* trigonal CdZnSnSb2Te (P3m1): r2SCAN+rVV10 atomic volume 32.5 Å³ per atom
* hexagonal Sc3TiMnP5 (P-6m2): r2SCAN+rVV10 atomic volume 17.1 Å³ per atom
* hexagonal CdMoS2 (P-6m2): DFT (r2SCAN) atomic volume 19.7 Å³ per atom
* monoclinic Sr2MgAlN3 (Cm): DFT (r2SCAN) atomic volume 15.0 Å³ per atom
* CaYF5 (P21/c): r2SCAN+U atomic volume 13.0 Å³ per atom
* cubic Ta7Bi (Pm-3): DFT (r2SCAN) atomic volume 18.8 Å³ per atom
* monoclinic ScZrF7 (P2_1): r2SCAN+rVV10 atomic volume 13.2 Å³ per atom
* hexagonal K2Ag (P6/mmm): DFT (r2SCAN) atomic volume 37.9 Å³ per atom